Computed values

AgP2 (P21/c) by PBE => shortest bond length from Ag to its first coordination sphere 2.503 Å, longest Ag bond length in the first coordination shell 2.834 Å
monoclinic Ag2Al3Co2 (#8) by PBE => shortest bond length from Ag to its first coordination sphere 2.606 Å, longest Ag bond length in the first coordination shell 3.337 Å
LiAgP2S6 (C2) by PBEsol => shortest bond length from Ag to its first coordination sphere 2.583 Å, longest Ag bond length in the first coordination shell 2.590 Å